First-principles data

- molybdenum vanadium oxide (Mo<sub>2</sub>VO<sub>6</sub>) [P4<sub>2</sub>/mnm], (001) slab, 8.3 Å film: DFT-r2SCAN (remark: doubtful: the cell's symmetry or starting geometry may have kept it from a lower structure) film thickness (nucleus to nucleus) 7.238 Å, minimum atomic pair distance r<sub>min</sub> 1.855 Å
- Cs<sub>2</sub>GeCl<sub>5</sub>Br [I4mm], Se<sub>Br</sub> defect, 1 in 4: r2SCAN0 computed energy of the lowest unoccupied state relative to the highest occupied state 2.649 eV, net spin magnetic moment per cell 1 μ_B, largest atomic spin magnetic moment 0.555 μ_B
- Ti<sub>3</sub>Ru intermetallic [Immm], (010) slab, 6.7 Å film: HSEsol computed E<sub>gap</sub> 0.00 eV
- (101) Mn<sub>2</sub>GeSe<sub>4</sub> surface [I-42m], 15.2 Å film: DFT-PBEsol (remark: not the ground state) surface energy σ 0.37 J/m²
- KAgZrF6 [P312], neutral He interstitial, 27-atom cell, from the pure elements: rMS-RPBEl (remark: doubtful: it includes the strain energy of another functional's geometry) defect formation enthalpy ΔH<sub>f</sub> 0.20 eV
- Ta<sub>2</sub>VFe intermetallic [Fm-3m], (110) slab, 8.7 Å film: DFT-PBEsol average DOS within approximately ±0.2 eV of the Fermi level 1.272 states/eV per atom
- NbRuCo<sub>4</sub> intermetallic [F-43m], Zr<sub>Nb</sub> defect, 1 in 4: rVV10 average DOS within approximately ±0.4 eV of the Fermi level 1.352 states/eV per atom, spin polarisation near the Fermi level -37.67 %, net spin magnetic moment per cell 23.29 μ_B, largest atomic spin magnetic moment 1.353 μ_B
- (11-20) V<sub>4</sub>InC<sub>2</sub>Sb surface [P-6m2], 7.7 Å film: HISS vacuum work function 4.08 eV